{"formula": "GaCd₂AgS₄", "sg": "Pmn2₁, No. 31", "xc": "r2SCAN", "mean Bader atomic volume of silver [Å³]": 22.7, "mean Bader atomic volume of cadmium [Å³]": 20.3, "mean Bader atomic volume of gallium [Å³]": 12.6, "mean Bader atomic volume of sulfur [Å³]": 28.0}